{"compound": "bare Cu(111)", "system": "tetrakis(tert-butoxo)hafnium adsorbed on a full inhibitor layer of ethanol (bound by EtOH → C2H5O* + ½ H2; 4.7 per nm²), 1.48 nm² cell", "method": "transition-state theory on r²SCAN+rVV10", "remark": "not checked against measurements; the inhibitors move aside, over an unknown barrier; with estimated vibrations", "Arrhenius desorption activation energy of the intact molecule at 250 °C [eV]": 0.81, "log10 of the frequency factor for molecular desorption in s⁻¹ at 250 °C": 20.8, "log10 of the first-order rate constant for molecular desorption in s⁻¹ at 150 °C": 11.1, "log10 of the first-order rate constant for molecular desorption in s⁻¹ at 250 °C": 13.0}
{"compound": "bare Si(100), with buckled dimers (p(2×2)) versus amorphous Si2N2O with 1.7 NH2, 3.4 OH and 3.4 NH per nm²", "system": "initial uptake of Si2H6 with no inhibitor, precursor at 10 Pa", "method": "transition-state theory on rev-vdW-DF2//r²SCAN+rVV10 (no better than guessing on published processes)", "remark": "this method missed its lab check on sticking probabilities; first steps on ideal surfaces, not a film's selectivity; one patch of a glass that a learned potential made; the limits are for a further step that takes 1 s or no time; the slab has a lower form; this approach missed its lab check on selectivity", "lower limit of the log10 uptake rate ratio (bare Si/Si2N2O) at 500 °C": 5.9, "lower limit of the log10 uptake rate ratio (bare Si/Si2N2O) at 600 °C": 5.3, "upper limit on the base-10 logarithm of the ratio of precursor uptake rates on bare silicon versus Si2N2O at 500 °C": 7.9, "upper limit on the base-10 logarithm of the ratio of precursor uptake rates on bare silicon versus Si2N2O at 600 °C": 6.9}
{"compound": "amorphous Y2O3 on amorphous SiO2", "system": "O atom (bonded to 2 Si at 1.64 Å and 1 Y at 2.52 Å; 1.3 Å into the amorphous SiO2 from the interface) in a stack", "method": "r²SCAN ΔSCF on HSE06 geometries", "remark": "atoms' shifts narrowly missed their lab check; one small model of the interface; includes this model's interface dipole", "O 1s XPS peak shift towards higher binding energy from the average position inside the amorphous Y2O3 [eV]": 3.69}
{"compound": "Al0.25Ga0.75N/SiO2 heterostructure formed on the polar surfaces of Al0.25Ga0.75N", "system": "O atom (bonded to 2 Si at 1.65 Å with an angle of 141°; 6.2 Å into the amorphous SiO2 from the interface at the metal face (0001) of Al0.25Ga0.75N) in a stack", "method": "DFT-HSE06", "remark": "one small model of the interface", "ground-state intrinsic atomic orbital (IAO) charge on the oxygen atom [e]": -0.91}